First-principles data

crystal, space group, system, method, remark, result
amorphous SiO2 slab with 4.1 Si-bound CH3 groups per nm² of surface, -, "etch step (*O)2Si(CH3)2 + HF(g) + HF(g) → (*O)2SiF(CH3) + CH4(g) + HF(g) (HF replacing CH3, with a second HF as the proton's relay), at the Si that starts bonded to O at 1.64, O at 1.65, C at 1.84 and C at 1.85 Å, whose 1.85 Å bond breaks, 1.45 nm² cell", r2SCAN+rVV10, one patch of a glass that a learned potential made; one site of one small amorphous model; charges from the smooth valence density, transition-state Bader charge q of the reacting silicon atom 3.01 e; transition-state Bader charge q of the reacting carbon atom -0.66 e
niobium metal (Nb), Im-3m, "freestanding NW (wire axis ∥ [111], D = 1.97 nm), 48 atoms per repeat", DFT (r2SCAN), -, "g(EF), electronic density of states per atom at the Fermi level 1.20 states/(eV atom)"